Calculated properties

orthorhombic Nd3InS6 in Pnnm, #58 by r²SCAN+rVV10 (remark: 4f moments left out) => magnetic moment 0.00 Bohr magnetons per atom
orthorhombic Ti2BN in Cmcm, #63 by r2SCAN => maximum zone-center phonon frequency without the nonanalytic correction 803 1/cm, position of the strongest Raman peak between 700 and 1400 cm⁻¹ 803 1/cm
Sb3Te2S in P-3m1 by r²SCAN with spin-orbit coupling => E_inv (r2SCAN, negative for inverted bands) -0.33 eV
Ga2AlN3 in Imm2 by r2SCAN => lattice thermal conductivity κa at 300 K from r2SCAN BTE calculations 149.86 W m⁻¹ K⁻¹, lattice thermal cond. κ_latt ∥ b (T = 300 K, r2SCAN, Boltzmann eq.) 114.26 W m⁻¹ K⁻¹, lattice thermal conductivity κL in the c direction at 300 K from the phonon BTE with the r2SCAN functional 116.96 W m⁻¹ K⁻¹, phonon mean free path at 50% cumulative lattice thermal conductivity at 300 K (BTE, r2SCAN) 376.7 nm, κL (avg., isotopically pure, 300 K, r2SCAN-BTE) 137.05 W m⁻¹ K⁻¹, four-phonon (4ph) share of scattering among the phonons responsible for heat transport at 300 K from the Peierls–Boltzmann equation in r2SCAN 2.0 %
Be2InSbN4 in Pmn21 by HSE06 => calculated smallest direct band-gap energy Eg,dir 2.70 eV
tetragonal Tm2CdIn5 in P4/mmm, #123, spin-orbit: if heavy by r2SCAN => phonon-limited resistivity at 300 K along the most conductive direction (r2SCAN, with any spin-orbit correction) 12.67 μΩ-cm, ratio of worst-direction to best-direction resistivity in r2SCAN, after any SOC correction 1.09, r2SCAN Ziman electron-phonon resistivity at 77 K, SOC-corrected where applicable 2.66 μΩ-cm, (1/ρ)(dρ/dT) of the phonon-limited resistivity at 300 K in r2SCAN with any SOC correction 0.345 % per K, Drude relaxation time at 300 K (r2SCAN, with any spin-orbit correction) 11.3 fs, Drude plasma frequency from r2SCAN, SOC-corrected where applicable 5.77 eV
A15 Nb3Al in Pm-3n, (210) surface by r2SCAN => WF 4.09 eV
monoclinic YS2 (yttrium disulfide) in C2/m, #12 by r2SCAN => shear modulus 33 GPa, Young's modulus 86 GPa